## RbKAs2P [No. 69]
r²SCAN+rVV10 results
As 4p orbital occupancy per atom: 3.7
occupied As 4p band centre relative to the VBM: -2.94 eV
P 3p orbital occupancy per atom: 3.8
occupied P 3p band centre relative to the VBM: -3.01 eV

## Ba2GaSn6 [Fm-3m]
r²SCAN results
bare intraband plasma frequency ħω_p: 3.27 eV
lowest plasmon energy ħω_pl: 11.78 eV
plasmonic figure of merit −ε′/ε″ at 633 nm: 0.08
opaque-surface solar absorptance α_sol: 35 %
light transmittance τ_v of a 10 nm layer: 16 %
average interband contribution to Im(ε) in the 800–2500 nm range: 51

## Zr2NiZn [P4/mmm]
r²SCAN results
400–700 nm absorption cross section per volume of a sphere in water in the small-particle limit: 15 μm²/μm³
700–1350 nm absorption cross section per volume of a sphere in water in the small-particle limit: 5.7 μm²/μm³

## RbBBr3 [No. 58]
r²SCAN+rVV10 results
electron effective mass m*: 0.56 m0